{"formula": "stannite-type Cu2CdSnSe4", "case": "Sn-site Fe, sublattice concentration 1/4", "xc": "DFT (PBEsol)", "remark": "doubtful: the moment doesn't fit the electron count, so bands are partly filled on this k-mesh", "net spin magnetic moment per cell [μ_B]": 3.869, "maximum local spin moment [μ_B]": 3.132}
{"formula": "Pt3BSi8P6", "sg": "P1", "case": "far pair", "xc": "hybrid DFT (HSE06)", "calculated energy separation between the highest filled and lowest empty states [eV]": 0.000}
{"formula": "Zr-Rh-Cu-Al compound Zr3RhCu2Al3", "sg": "P-62m", "case": "Al-site Ga, Ga doping level: 16.7%", "xc": "MS-PBEl", "electronic DOS in a window of about ±0.4 eV centered on the Fermi energy [states/eV per atom]": 0.728}
{"formula": "Sn3SSe5", "sg": "P31m", "xc": "r²SCAN+D3(BJ)", "second-order elastic constant C33 [GPa]": 28.03, "second-order elastic constant C44 [GPa]": 8.99, "Poisson's ratio (Hill)": 0.245}
{"formula": "La3AlS6", "sg": "R3", "xc": "hybrid DFT (HSE06)", "arithmetic mean of the Voigt and Reuss shear moduli [GPa]": 22.70, "Hill-averaged Young's modulus [GPa]": 60.76, "energy of mixing ΔE_mix (reference states: La2S3 and Al2S3, both in space group R-3c) [meV per atom]": 79.39, "Poisson's ratio (Hill)": 0.338, "polycrystalline longitudinal elastic wave velocity v_l [km s⁻¹]": 4.727, "v_t (polycrystal) [km s⁻¹]": 2.338}
{"formula": "zirconium vanadium molybdenum germanide ZrV3Mo2Ge4", "sg": "Amm2", "xc": "PET-OMat-S (machine-learned potential)", "volume per atom [A^3/atom]": 15.6}
{"formula": "In2Ga2S3Te", "sg": "P3m1", "case": "neutral Ga-on-Te antisite, 32-atom supercell", "xc": "rVV10", "remark": "doubtful: the moment doesn't fit the electron count, so bands are partly filled on this k-mesh", "net spin magnetic moment per cell [μ_B]": 0.556, "maximum local spin moment [μ_B]": 0.090}
{"formula": "Rb4GaI5", "sg": "I4", "case": "(100) surface, 16.9 Å film", "xc": "hybrid DFT (HSE06)", "calculated band gap [eV]": 3.96}
{"formula": "scheelite-type CaMoO4", "sg": "I41/a", "case": "Ga substituting for Mo, 1 in 4", "xc": "optB88-vdW", "remark": "doubtful: it includes the strain energy of another functional's geometry", "energy of substitution [eV]": 7.98}
{"formula": "lanthanum nickel indium germanide La3NiIn3Ge2", "sg": "P-62m", "case": "(10-10)-oriented surface, t_film = 6.5 Å", "xc": "DFT (PBEsol)", "E_surf [J m-2]": 0.98}
{"formula": "MgSc2Ni", "sg": "P4/mmm", "case": "Ag substituting for Mg, 1 in 8", "xc": "DFT (r2SCAN)", "electronic DOS in a window of about ±0.4 eV centered on the Fermi energy [states/eV per atom]": 0.714}
{"formula": "InAu3Sn3", "sg": "R-3", "xc": "SevenNet-0 (machine-learned potential)", "lowest zone-center optical phonon frequency (negative if imaginary) [cm^-1]": 17.80}
{"formula": "hafnium sulfide HfS2", "sg": "R-3m", "case": "2D slab, thickness of 3 layers", "xc": "optB88-vdW", "cleaving energy [J m-2]": 0.44}
{"formula": "Sc3Te2Se2", "sg": "C2/m", "case": "(110)-oriented surface, t_film = 7.4 Å", "xc": "DFT (PBEsol)", "E_vac − E_F [eV]": 4.18}
{"formula": "Mg-Sn compound Mg4Sn3", "sg": "Immm", "case": "(110)-oriented surface, t_film = 7.9 Å", "xc": "hybrid DFT (HSE06)", "remark": "doubtful: it includes the strain energy of another functional's geometry", "E_surf [J m-2]": 0.47}
{"formula": "FrNa2SbS4", "sg": "I-42m", "case": "Sn substituting for Sb, 1 in 4", "xc": "hybrid DFT (HSE06)", "remark": "doubtful: it includes the strain energy of another functional's geometry", "energy of substitution [eV]": 1.04}